First-principles data

YAgTe2 [P-421m] (temperature: 300, bands: hse06, doping: 20) was studied in Boltzmann transport with scattering in proportion to the density of states (r²SCAN's bands fitted to HSE06's, with spin-orbit coupling), where its thermoelectric power for 10²⁰ electrons/cm³ at 300 K assuming a relaxation time inversely proportional to the density of states equals -72 μV/K and its S (p = 10²⁰ cm⁻³, T = 300 K, τ⁻¹ ∝ DOS) equals 43 μV/K.